Simulation summary

crystal, symmetry, case, functional, result, measured
CsZr2BTe2, P-3m1, -, r2SCAN+rVV10, ρ_calc 6.30 g/cm3; decomposition energy (negative if stable) 196 meV/atom; E_coh 4.93 eV/atom; density of states at the Fermi energy 0.23 per eV per atom, -
LuYO3, P63/mmc, -, r2SCAN, ρ_calc 7.08 g/cm3; decomposition energy (negative if stable) 75 meV/atom; E_coh 7.18 eV/atom, -
RhSbSe, P213, -, r2SCAN, ρ_calc 8.36 g/cm3; decomposition energy (negative if stable) -126 meV/atom; E_coh 4.13 eV/atom, "density 8.56 g/cm³ (pyrite type, 298 K, ordered, X-ray density)"
yttrium nitride (YN), Cmmm, -, r2SCAN, ρ_calc 5.29 g/cm3; E_coh 6.20 eV/atom, "YN (Fm-3m): cohesive energy 1197 kJ/mol (heats of formation); YN (cubic, Fm-3m): density 5.9 g/cm³ (theoretical (fully dense) density)"
NaCa6GdF16, P-6m2, -, r2SCAN0, ρ_calc 4.18 g/cm3; decomposition energy (negative if stable) 190 meV/atom, -
C40 VSi2, P6422, -, PBEsol, ρ_calc 4.77 g/cm3; decomposition energy (negative if stable) -208 meV/atom; density of states at the Fermi energy 0.70 per eV per atom, "density 4.71 g/cm³ (CrSi2 type, X-ray density)"
Cs2Cu2TiSnO6, P2/c, -, r2SCAN+rVV10, ρ_calc 4.73 g/cm3; decomposition energy (negative if stable) 110 meV/atom; E_coh 4.79 eV/atom, -
Co15Cr(TeO3)8F16, P1, -, r2SCAN+U, ρ_calc 5.42 g/cm3; decomposition energy (negative if stable) 23 meV/atom, -
ZnB2O4, I-4, -, r2SCAN, ρ_calc 4.32 g/cm3; decomposition energy (negative if stable) 38 meV/atom; E_coh 5.92 eV/atom, ZnB2O4 (phase not stated): density 4.2 g/cm³ (single crystal)
wolframite nickel tungstate, -, -, r2SCAN+U, ρ_calc 7.91 g/cm3; decomposition energy (negative if stable) -62 meV/atom, -
Zr36TiAl17C18, P-6m2, -, r2SCAN, ρ_calc 5.31 g/cm3; decomposition energy (negative if stable) 64 meV/atom; E_coh 6.38 eV/atom; density of states at the Fermi energy 0.35 per eV per atom, -
Li2PbCdTe4, Pmn21, -, r2SCAN+rVV10, ρ_calc 5.27 g/cm3; E_coh 2.78 eV/atom, -
K(HNO3)2(NO3), P1, no spin, r2SCAN+rVV10, ρ_calc 2.00 g/cm3; E_coh 3.73 eV/atom, -
CsAgHfSe2S, P21/m, -, r2SCAN+rVV10, ρ_calc 6.30 g/cm3; decomposition energy (negative if stable) -24 meV/atom; E_coh 4.53 eV/atom, -
L12 HfPt3, -, -, r2SCAN, ρ_calc 19.72 g/cm3; decomposition energy (negative if stable) -143 meV/atom; E_coh 7.00 eV/atom; density of states at the Fermi energy 0.05 per eV per atom, -
Ba2Sr2Ti2Nb4O13, Fmm2, -, r2SCAN, ρ_calc 5.96 g/cm3; decomposition energy (negative if stable) 63 meV/atom; E_coh 6.46 eV/atom; density of states at the Fermi energy 0.11 per eV per atom, -
Ca15PbHfO3(SeO3)15, P1, -, PBEsol, ρ_calc 4.38 g/cm3; decomposition energy (negative if stable) 37 meV/atom, -
SnH6C2P2O6, P31c, -, r2SCAN+rVV10, ρ_calc 2.47 g/cm3; decomposition energy (negative if stable) -7 meV/atom; E_coh 4.63 eV/atom, -
Bi5Hf2Ta15Nb2O54, P1, -, r2SCANh, ρ_calc 8.52 g/cm3, -
Sc2NiAs, Cmcm, -, r2SCAN, ρ_calc 4.88 g/cm3; decomposition energy (negative if stable) 112 meV/atom; E_coh 4.81 eV/atom; density of states at the Fermi energy 0.62 per eV per atom, -
Sb(SeO3)F3, R-3m, -, vdW-DF-cx, ρ_calc 3.87 g/cm3; decomposition energy (negative if stable) -4 meV/atom, -
BaCuTeF, P4/nmm, -, r2SCAN, ρ_calc 6.27 g/cm3; decomposition energy (negative if stable) -10 meV/atom; E_coh 4.40 eV/atom, -
KTlLa2Th2Ti2O12, Pmma, -, r2SCAN, ρ_calc 7.01 g/cm3; decomposition energy (negative if stable) 53 meV/atom; E_coh 6.71 eV/atom, -
BaAl2Sb2, P63/mmc, -, r2SCAN+rVV10, ρ_calc 4.58 g/cm3; decomposition energy (negative if stable) 59 meV/atom; E_coh 3.64 eV/atom; density of states at the Fermi energy 0.01 per eV per atom, -